Computed values

[DFT-r2SCAN] Zr4NbC4 [I4/m]: energy of formation = -0.91 eV/atom